| crystal | case | functional | remark | quadrupole coupling C_Q of ⁷¹Ga [MHz] |
|---|---|---|---|---|
| amorphous In-Ga mixed oxide with a molar In-to-Ga ratio of 1:2 | Ga atom (bonded to 5 O at 1.84 to 2.02 Å), defect-free, quenched sample 5 | LAK on r²SCAN geometries | such values missed their lab check; a learned potential made the glass | -9.4 |
| amorphous Ga-Zn oxide (Ga:Zn = 5:1) | Ga atom (bonded to 5 O at 1.83 to 2.05 Å) (the lower in coupling of 2 such), defect-free, quenched sample 8 | r²SCAN with semicore states | such values missed their lab check; a learned potential made the glass | -20.9 |